When a normal As-As bond close to the interface between Al2O3 and the As-terminated In0.5Ga0.5As(001) surface (in the In0.5Ga0.5As, 1.2 Å away from interface 1 with Al2O3, top (001) face, arsenic termination) is calculated with HISS (remark: one site in one model; one charge is only metastable; the same calculation in HSE06 missed its lab check), the transition level above valence band of In0.5Ga0.5As (+2/+1) is -0.19 eV.